Crystal  Symmetry  Case  Functional  Calculated band-gap energy [eV]
tetragonal Cu₂InAlS₄  I4̄  +2% isotropic strain within the (001) plane  PBE+D3  0.6